DFT results

Hf2RhNi (P4/mmm) was studied in HISS (remark: without LO-TO splitting), where its maximum zone-center phonon frequency (no LO-TO splitting) equals 172 1/cm.
Zn2Cd3SSe4 (Imm2) (-0.75% biaxial strain in the (001) plane) was studied in PET-OMAD-S+D3(BJ) (machine-learned potential) (remark: without LO-TO splitting), where its maximum zone-center phonon frequency (no LO-TO splitting) equals 301 1/cm.
CaNiIn2 (Cmcm) was studied in HSE03, where its calculated electronic band gap equals 0.0 eV.
ZrTaW2Si2 (Fmm2) was studied in OFR2, where its DOS within ~0.2 eV of EF equals 0.749 states/eV per atom.
Within HSE06, Mg2ZnO3 (P4_2/mmc) is found to have a calculated electronic band gap of 3.7 eV.
NaMg4Sb3 (P4/mmm) (under an applied pressure of 2 GPa) was studied in r²SCAN, where its calculated electronic band gap equals 0.5 eV.
PdCo8 (I4/mmm) (+2% biaxial strain parallel to (001)) was studied in PBEsol, where its DOS within ~0.2 eV of EF equals 1.075 states/eV per atom, its spin polarization around the Fermi energy equals -71.71 %, its maximum spin magnetic moment on a single atom equals 1.742 Bohr magnetons, its strain-induced change in total energy equals 7.309 meV atom⁻¹ and its avg. in-plane stress (+ = tension) equals 4.943 GPa.
Within rev-vdW-DF2, Cu2As (P4/nmm) is found to have a DOS within ~0.2 eV of EF of 0.331 states/eV per atom.
HgZn3SeTe2S (Pm) was studied in RS-DDH, where its calculated electronic band gap equals 1.0 eV.
Within r²SCAN, Ti4CN2 (I4/mmm) is found to have a DOS within ~0.2 eV of EF of 0.587 states/eV per atom.
Within PBEsol on HSE06 bands+SOC, ordered MgSe0.5Te0.5 (P3m1) (-1% biaxial strain parallel to (0001)) is found to have a μn (directional avg., T = 300 K) of 305.0 cm² V⁻¹ s⁻¹, an average electron mobility in the strained plane at 300 K of 301.1 cm² V⁻¹ s⁻¹, a μn (300 K, normal to strain plane) of 312.7 cm² V⁻¹ s⁻¹, a hole mobility at 300 K averaged over x, y and z of 37.20 cm² V⁻¹ s⁻¹, a hole mobility at 300 K averaged over directions in the strained plane of 54.46 cm² V⁻¹ s⁻¹ and a μh (300 K, perpendicular to the strained plane) of 2.691 cm² V⁻¹ s⁻¹.
Within PET-MAD-S 1.6 (machine-learned potential), Hf2N2Te (Immm) is found to have a volume of 19 A^3/atom.
Ti2PdN (R3m) was studied in BLYP, where its volume equals 13 A^3/atom.
Within PBEsol, Ti2ZrVGe2 (P-4m2) is found to have a DOS within ~0.2 eV of EF of 0.873 states/eV per atom, a Hill shear modulus of 44.10 GPa, a Hill-averaged Young's modulus of 119.5 GPa, an elastic constant C11 of 161.7 GPa, an elastic constant C12 of 148.1 GPa and an elastic constant C13 of 81.14 GPa.
Pb4CdSTe4 (R-3m) (+1% strain applied along the [1-100] axis) was studied in r²SCAN, where its volume equals 32 A^3/atom.
Within BLYP, InBAl2Sb4 (I-4) is found to have a calculated minimum direct energy gap of 0.549 eV.